Simulation summary

Calculations on a neutral vacancy on the Al sublattice (VAl) (next to 8 Ru) in Ru-Co-Al compound Ru<sub>7</sub>CoAl<sub>8</sub> (Cmmm, No. 65) (periodic cell with 32 atoms) with r2SCAN+rVV10 yield a density of electronic states g(E) within roughly 0.4 eV on either side of the Fermi level of 0.802 states/eV per atom.